Calculated properties

| Compound | System | Theory | Remark | Harmonic free energy of adsorption at 10 Pa (200 °C) [eV] | Harmonic free energy of adsorption at 10 Pa (300 °C) [eV] | Harmonic free energy of adsorption at 10 Pa (400 °C) [eV] |
|---|---|---|---|---|---|---|
| CF3CHO on the (100) surface of rhodium | - | rev-vdW-DF2 | this method missed its lab check on binding energies | -0.15 | 0.14 | 0.42 |
| CH2CCHCCH adsorbed on Al-terminated NiAl(100) | - | rev-vdW-DF2 | this method missed its lab check on binding energies | -3.01 | -2.68 | -2.36 |
| adsorbed [Al(CH3CH(CH2)CH3)2(acac)] on the aluminum/ruthenium-terminated (110) surface of RuAl | acac: acetylacetonate | rev-vdW-DF2 | this method missed its lab check on binding energies | -0.85 | -0.48 | -0.11 |
| AlH2(N(CH3)2)/Ni2Al3(10-11) (Al-terminated) | - | RPBE//rev-vdW-DF2 | the same calculation in rev-vdW-DF2 missed its lab check on binding energies | -0.42 | -0.14 | 0.13 |